- O2 on the bare Pd(111) surface: HSE06 (VASP) activation energy for O2 dissociation 0.54 eV, E_ads(O2, dissociative) -2.14 eV, work function of the surface without the incoming O2 5.37 eV
- O2 on Pt(111) at +2% strain, with oxygen at 3/8 ML, away from the pair: the mean of r2SCAN and BEEF-vdW activation energy for O2 dissociation 0.45 eV, E_ads(O2, dissociative) -0.89 eV, work function of the surface without the incoming O2 6.05 eV
- O2 on V(110), bare: r2SCAN (VASP) activation energy for O2 dissociation 0.00 eV, E_ads(O2, dissociative) -10.94 eV, work function of the surface without the incoming O2 4.92 eV
- O2 on Rh(111) at an oxygen coverage of 3/4 ML: r2SCAN (our DFT code, free layers: 2, k points: 12, layers: 4) activation energy for O2 dissociation 1.2 eV, E_ads(O2, dissociative) -1.54 eV, work function of the surface without the incoming O2 6.61 eV
- O2 on the (110) face of molybdenum with 3/8 of a monolayer of O adatoms at sites neighboring the pair: BEEF-vdW (Quantum ESPRESSO, free layers: 2, k points: 12, layers: 4) activation energy for O2 dissociation 0.00 eV, E_ads(O2, dissociative) -7.01 eV, work function of the surface without the incoming O2 5.20 eV
- O2 on Ru(0001) at an oxygen coverage of 3/4 ML: r2SCAN (VASP) activation energy for O2 dissociation 0.39 eV, E_ads(O2, dissociative) -3.27 eV, work function of the surface without the incoming O2 6.41 eV
- O2 on a clean Pt monolayer on Ru(0001): HSE06 (our DFT code, layers: 4, spin orbit: False) activation energy for O2 dissociation 1.9 eV, E_ads(O2, dissociative) 0.18 eV, work function of the surface without the incoming O2 5.57 eV
- O2 on a monolayer of Rh on Ir(111), bare: r2SCAN (our DFT code, free layers: 2, k points: 12, layers: 6) activation energy for O2 dissociation 0.00 eV, E_ads(O2, dissociative) -4.24 eV